DFT results

Q: What does r2SCAN meta-GGA give for BeHf6N4 (R-3m)?
A: The bulk modulus is 190 GPa.

Task: estimate the HSE06 hybrid DFT result for LuInO3 (No. 73).
Answer: calculated minimum vertical gap between the valence and conduction bands 3.60 eV

Task: estimate the r2SCAN meta-GGA result for NbNi47Ge16 (No. 139).
Answer: volume 11.2 Å^3/atom

Task: estimate the r2SCAN meta-GGA result for a (11-1) slab of NiPtGe2 (No. 11) (spin-restricted).
Answer: specific surface energy 1.20 J/m2

Q: What does r2SCAN meta-GGA give for V6CoGa (No. 200)?
A: The bulk modulus is 204 GPa.

Q: What does r2SCAN meta-GGA give for Hf4SiC2 (No. 63)?
A: The elongation of the crystal's equilibrium form is 1.1, the Wulff shape flatness is 1.03, the largest {hkl} Wulff area fraction is 53 %, the area-averaged γ of the equilibrium crystal shape (ECS) is 2.081 J/m2, the energy of formation for a particle 5 nanometres in size is -0.625 eV per atom and the degree of sphericity of the equilibrium crystal habit is 0.89.

Task: estimate the r2SCAN meta-GGA result for a (101) slab of Ba3SnO4 (No. 14).
Answer: specific surface energy 0.53 J/m2

Task: estimate the HSE06 hybrid DFT result for As2Te3O11 (No. 2).
Answer: calculated minimum vertical gap between the valence and conduction bands 4.68 eV

Task: estimate the r2SCAN+rVV10 result for In23Se28 (No. 8).
Answer: bulk modulus 42 GPa

Q: What does r2SCAN+rVV10 give for LuI3 (P63/mmc)?
A: The magnetization M is 0.00 μ_B/atom.

Task: estimate the HSE06 hybrid DFT result for HgCd3O4 (No. 31).
Answer: calculated minimum vertical gap between the valence and conduction bands 0.60 eV and calculated electronic band gap Eg with SOC included 0.55 eV

Task: estimate the r2SCAN+rVV10 result for Rb2Te5 (No. 12).
Answer: magnetization M 0.00 μ_B/atom